First-principles data

When the reaction O-Sn(NMe2)3* + NH3 → O-Sn(NH2)(NMe2)2* + HNMe2 (co-reactant's ligand exchange; following O-H* + Sn(NMe2)4 → O-Sn(NMe2)3* + HNMe2; the grafted Sn is bonded to one O of the surface) on hydroxylated (101) surface of α-cristobalite SiO2, 4.9 OH nm⁻², all single silanols (in-plane supercell area 1.63 nm²) is calculated with r2SCAN+rVV10, the lower bound on the transition state's imaginary frequency is 629 cm-1.